DFT results

Hg3ZnS4 (space group Cm) by r2SCAN+rVV10 → volume 23.9 Å³/atom
Ti2Fe2IrRhAl2 (space group P-4m2), neutral Ti-on-Rh antisite, 32-atom cell by PBEsol → net spin moment of the cell 1 μB, largest spin moment on one atom 0.430 μB